Computed values

AsHf2Ni (space group P21/m, no. 11) / r2SCAN / unit-cell parameter a: 5.256 Å / length of lattice vector b: 3.647 Å / c lattice constant: 7.536 Å / ρ_calc: 11.95 g/cm^3 / mean nearest-neighbour distance: 2.534 Å / average distance from As to its 2 nearest neighbors: 2.397 Å
AgHfZn14 (space group Amm2, no. 38), neutral Ag-on-Zn antisite defect (AgZn) (next to 12 Zn), 32-atom cell, from the pure elements / HSE06 (remark: doubtful: it includes the strain energy of another functional's geometry) / formation enthalpy: -0.10 eV
Pb4S2SeSn4Te5 (space group P2/m, no. 10) / revTPSS (remark: doubtful: it includes the strain energy of another functional's geometry) / E_mix (ref. Pb2Sn2SSe3 and Pb2Sn2STe3, both R-3m): 5.418 meV atom⁻¹
C3Si4Sn3 (space group P1, no. 1) / r²SCAN+D3(BJ)-ATM / electronic density of states near the Fermi level (within about 0.4 eV): 0.176 states/eV per atom
BFe6Si2 (space group P31m, no. 157), neutral Fe vacancy defect (VFe) (13-fold site), 27-atom cell, from the pure elements / r2SCAN / formation enthalpy: 1.47 eV
Ni3Sb(111) slab (space group Pm-3m, no. 221), 4.2 Å film / TM / computed band gap Eg: 0.00 eV
Au10Co2InSn3 (space group Cm, no. 8) / PET-OMat-S (machine-learned potential) (remark: doubtful: the cell and its end members may not have kept one structure) / E_mix (ref. CoAu5In2 and CoAu5Sn2, both Pm): 14.24 meV atom⁻¹
Cu8Fe (space group I4/mmm, no. 139) / HSE06 (remark: not the ground state) / net magnetic moment μ: 0.37 μB per atom